At the r2SCAN on HSE06 geometries level, Ca on Hf's site next to Ta on Hf's site in monoclinic HfO2 in P21/c (charge -2, spin 1/2, about C1 symmetry, nucleus: Hf with 7 O at 2.05 to 2.24 Å, 3.41 Å from the atom with the most spin) (remark: hardly checked against measurements for such a metal; the isotropic part lacks core polarization) shows an isotropic ¹⁷⁷Hf hyperfine coupling a of 18.4 MHz and an axial ¹⁷⁷Hf hyperfine coupling b (A∥ = a + 2b) of -0.25 MHz. According to r2SCAN on HSE06 geometries, the Al_Zr–Sc_Hf pair in HfZrO4 in Pc (polar orthorhombic phase, Hf and Zr in alternate (001) planes, charge -1, spin 1/2, about C1 symmetry, nucleus: Hf with 7 O at 2.02 to 2.28 Å, 3.22 Å from the atom with the most spin) (remark: this charge is never the stable one; the isotropic part lacks core polarization) has an isotropic ¹⁷⁷Hf hyperfine coupling a of -2.37 MHz and an axial ¹⁷⁷Hf hyperfine coupling b (A∥ = a + 2b) of 0.07 MHz. According to HSE, the Ti_Hf–Vac_O pair in hafnon (HfSiO4) (charge -1, spin 1/2, about Cs symmetry, nucleus: Hf with 7 O at 2.09 to 2.27 Å, 3.63 Å from the atom with the most spin) (remark: hardly checked against measurements for such a metal; the isotropic part lacks core polarization) has an isotropic ¹⁷⁷Hf hyperfine coupling a of -1.65 MHz and an axial ¹⁷⁷Hf hyperfine coupling b (A∥ = a + 2b) of -0.08 MHz. According to DD-PBE0 on HSE06 geometries, the Al_Zr–Hf_Zr pair in monoclinic ZrO2 in P2_1/c (charge 0, spin 1/2, about C1 symmetry, nucleus: Hf with 7 O at 2.04 to 2.27 Å, part of the defect, 5.68 Å from the atom with the most spin) (remark: a lower, rearranged state exists; the isotropic part lacks core polarization) has an isotropic ¹⁷⁷Hf hyperfine coupling a of -0.05 MHz and an axial ¹⁷⁷Hf hyperfine coupling b (A∥ = a + 2b) of 0.01 MHz.